DFT results

* Cd3In2Al in Cmmm, (001) in-plane biaxial strain of -3.6%, no out-of-plane cell relaxation: DFT (r2SCAN) density of states within about 0.2 eV of the Fermi level 0.341 states/eV per atom, mean in-plane stress, positive in tension -4.760 GPa
* Ni5GaP in P4/mmm, biaxially strained by -1.6% in the (100) plane: hybrid DFT (HSE06) density of states within about 0.2 eV of the Fermi level 0.098 states/eV per atom, energy relative to the unstrained cell 5.851 meV/atom, mean in-plane stress, positive in tension -5.272 GPa
* Ca2Li4Zn3Ga in P-4m2: DFT (PBEsol) (remark: doubtful) density of states within about 0.2 eV of the Fermi level 0.532 states/eV per atom
* Ba2PtO2F2 in I4/mmm, biaxially strained by -1.2% in the (110) plane: DFT (r2SCAN) density of states within about 0.2 eV of the Fermi level 0.345 states/eV per atom, energy relative to the unstrained cell 2.709 meV/atom, mean in-plane stress, positive in tension -1.827 GPa
* Eu2Pd2Ag in C2/c: HSE12 density of states within about 0.2 eV of the Fermi level 0.262 states/eV per atom, spin polarisation near the Fermi level 21.73 %, largest spin moment on one atom 6.994 μB
* ZrTaRu2 in P4/mmm: hybrid DFT (HSE06) density of states within about 0.2 eV of the Fermi level 0.578 states/eV per atom, mean Fermi velocity 4.610 10⁵ m/s
* Re3Ir in Pm-3m, biaxially strained by -2% in the (001) plane: DFT-LDA density of states within about 0.2 eV of the Fermi level 0.710 states/eV per atom, mean Fermi velocity 5.722 10⁵ m/s
* VMo5Si2 in P-4m2: DFT (PBEsol) density of states within about 0.2 eV of the Fermi level 0.497 states/eV per atom